Calculated properties

r2SCAN+rVV10 gives Bi₄MgS₇ in P3̄m1 a magnetic moment per atom of 0.00 Bohr magnetons per atom.
r2SCAN predicts that Tb3Pd3Ga8 in Cmcm (remark: 4f moments left out) has a magnetic moment per atom of 0.00 Bohr magnetons per atom.
r2SCAN gives SrLa2TaS6Cl in P21 a magnetic moment per atom of 0.00 Bohr magnetons per atom.
r2SCAN gives Au₄NiPd₄Ta in Cmmm a magnetic moment per atom of 0.00 Bohr magnetons per atom.
r2SCAN gives Ag₄Cu₃Lu₇S₁₄ in P3 a magnetic moment per atom of 0.00 Bohr magnetons per atom.
HSE06 predicts that As₂O₉Sr₅ in P2₁ has a magnetic moment per atom of 0.00 Bohr magnetons per atom.
r2SCAN+rVV10 gives Bi₁₇LiMg₁₇Na₁₈Rh in Pm a magnetic moment per atom of 0.00 Bohr magnetons per atom.
r2SCAN predicts that Ge₃Rh₅ in R3̄m has a magnetic moment per atom of 0.00 Bohr magnetons per atom.
HSEsol gives CuIn26As26I in R3m a magnetic moment per atom of 0.00 Bohr magnetons per atom.
r2SCAN gives CaCu₉In₂ in P4/mbm a magnetic moment per atom of 0.00 Bohr magnetons per atom.
r2SCAN gives stannite Cu₂GeS₄Zn in I4̄2m a magnetic moment per atom of 0.00 Bohr magnetons per atom.
r2SCAN predicts that CoCu₂Ga₇ in P4/mnc has a magnetic moment per atom of 0.00 Bohr magnetons per atom.
rev-vdW-DF2 predicts that Lu3Ru2In in Cmcm has a magnetic moment per atom of 0.00 Bohr magnetons per atom.
HSE06 gives cubic BaTiO3 in Pm-3m a magnetic moment per atom of 0.00 Bohr magnetons per atom.
r2SCAN predicts that Hf₃Th₂ in Cmcm has a magnetic moment per atom of 0.00 Bohr magnetons per atom.
r2SCAN+rVV10 gives CeNi₃ in P6₃/mmc a magnetic moment per atom of 0.00 Bohr magnetons per atom.
HSE06+D3 gives CdLi₂S₄Sn in C2/m a magnetic moment per atom of 0.00 Bohr magnetons per atom.
r2SCAN gives O₃Ru in R3̄c (remark: the magnetic order is undecided) a magnetic moment per atom of 0.00 Bohr magnetons per atom.
r2SCAN+rVV10 gives KNb₂RbTe₄ in P3̄m1 a magnetic moment per atom of 0.00 Bohr magnetons per atom.
r2SCAN+rVV10 gives Bi₄MoNi in P2₁2₁2 a magnetic moment per atom of 0.00 Bohr magnetons per atom.
r2SCAN gives NiCd2 in Fd-3m a magnetic moment per atom of 0.00 Bohr magnetons per atom.
r2SCAN predicts that Ca₆Co₄Li₂Mg₂MnO₃₂Si₈Y in P1 (remark: the magnetic order is undecided) has a magnetic moment per atom of 0.00 Bohr magnetons per atom.
r2SCAN predicts that Ca₃Dy₂O₆ in C2/m (remark: 4f moments left out) has a magnetic moment per atom of 0.00 Bohr magnetons per atom.
r2SCAN+rVV10 predicts that As₂BeCa₂ in Ibam has a magnetic moment per atom of 0.00 Bohr magnetons per atom.